With r2SCAN+rVV10, we obtain for PbThSi2O8 (I-4m2, no. 119) an electron density-of-states effective mass of 0.38 mₑ, an electron effective mass in the lightest direction of 0.36 mₑ, a m*e along the heaviest axis of 0.49 mₑ, a splitting between the lowest and next conduction bands at the conduction band minimum of 5.00 eV, a m*_DOS,h of 6.08 mₑ and a hole effective mass in the lightest direction of 1.49 mₑ. With r2SCAN hyperfine tensor, we obtain for VV⁰ in 3C-SiC with back Sn+Sn at (−0.35, −0.35, +0.5)% strain a dipolar part b of the ¹³C hyperfine tensor at C1 of 21.3 MHz.